Simulation summary

| crystal | case | theory | remark | free-surface segregation energy (interstitial, bulk NiAl reference, solute on the AlN fracture face, negative = binding) [eV] |
|---|---|---|---|---|
| interstitial N at the coincidence interface of NiAl(110) with N-terminated wurtzite AlN(000-1) | one solute per 0.93 nm² of interface, lattice-matched at 8:11 surface cells with a 12.4° twist, mismatch strain of 3.7% and -2.7% taken up by AlN | r²SCAN | not checked against measurements; an idealized interface, with no sites tried inside the AlN; on the faces it's nearly two separate defects; the conductor would break within itself first; includes a transfer of charge that parted faces wouldn't have | -1.54 |